Calculated properties

We ran PBE+D3(BJ) on SbTaF8 in P2/m and found that its mean electron effective mass is 1.12 electron masses.
When ordered Ge0.75Si0.25O2 in C2/m ([001] axis strained uniaxially by -1%) is calculated with DFT (r2SCAN), the mean electron effective mass is 0.31 electron masses.
When CdSc2S4 in Fd-3m is calculated with optB88-vdW, the mean electron effective mass is 0.25 electron masses.
We ran DFT (r2SCAN) on K5RbS6 in Amm2 and found that its mean electron effective mass is 0.53 electron masses.